Simulation summary

r2SCAN predicts that orthorhombic NbMnGe (niobium manganese germanide) (space group No. 62) has a quadrupole coupling size (Mn) of 14.3 MHz, a highest NQR line (Mn) of 4.16 MHz, a field gradient Vzz (Ge) of -1.20 ×10²¹ V/m², a field gradient's asymmetry (Ge) of 0.17, a quadrupole coupling size (Ge) of 5.67 MHz and a highest NQR line (Ge) of 0.943 MHz.